Simulation summary

1. plasma-free ALD of Ru metal on Ru(0001) by successive pulses of Ru(CH2CHCHCH2)(CO)3, O3 and H2, doses: 10 Pa for 2 s then 100 Pa for 10 s then 100 Pa for 10 s, with 5 s purges: a mean-field microkinetic model on optB88-vdW//rev-vdW-DF2 (worse than guessing on published processes) (remark: this model missed its lab check; the precursor already loosens a ligand as it lands; the model has no sink for the precursor's carbon, so any that stays limits growth; self-limited growth) net number of Ru atoms deposited per unit area per cycle at 300 °C 4.0 atoms/nm², net number of Ru atoms deposited per unit area per cycle at 400 °C 4.0 atoms/nm²
2. Ru(CO)5/SiH2Cl2 thermal ALD process for RuSi on Ru/Si-terminated RuSi(110) (CsCl structure), doses: 10 Pa for 2 s then 100 Pa for 10 s, with 5 s purges: a mean-field microkinetic model on r2SCAN+rVV10//rev-vdW-DF2 (worse than guessing on published processes) (remark: this model missed its lab check; growth from the precursor alone may be false; the model has no sink for the precursor's carbon, so any that stays limits growth; some by-products' volatility is assumed; unlimited, CVD-like growth from an endless supply of gas, with solid C favoured) net number of Ru atoms deposited per unit area per cycle at 300 °C 7100 atoms/nm², net number of Si atoms deposited per unit area per cycle at 300 °C 6500 atoms/nm²